Within r²SCAN, ScTa2Co9 in R-3m is found to have a net magnetization of 1.06 T and a spin polarization at the Fermi level of -39 %.
Ta3FeB7 in No. 63 was studied in r²SCAN, where its CIE 1976 lightness equals 82, its redness (a*) equals 0.00, its CIELAB b* equals 5 and its CIE 1976 a,b chroma equals 5.
LiMn3Br8 in No. 166 was studied in r²SCAN+U+rVV10, where its mean Bader basin volume V_Bader of Li equals 3.7 Å³, its mean Bader basin volume V_Bader of Mn equals 11.6 Å³ and its mean Bader basin volume V_Bader of Br equals 33.9 Å³.
NaPuCl4 in No. 123 was studied in r²SCAN+rVV10, where its density of states effective mass for electrons equals 10 mₑ, its 300 K effective density of conduction-band states N_C equals 8.2e+20 cm⁻³, its gap to the next-higher conduction band in the same spin channel equals 0.23 eV, its exchange splitting between the conduction band minima of the two spin channels equals 1.58 eV, its effective mass of a hole (m*_h) equals 3.8 mₑ and its hole DOS effective mass equals 4.0 mₑ.
Within r²SCAN, RhPtZnIn in F-43m is found to have an E_form of -0.5 eV atom⁻¹.
Within r²SCAN, SrSnTeSe in No. 25 is found to have a r2SCAN band gap before spin-orbit correction of 0.54 eV.
KYCuSe3 in P21/m was studied in r²SCAN+rVV10, where its theoretical bandgap equals 0.0 eV.
Within r²SCAN, Y3AuAl3 in No. 12 is found to have a magnetic moment per atom of 0.1 μB/atom.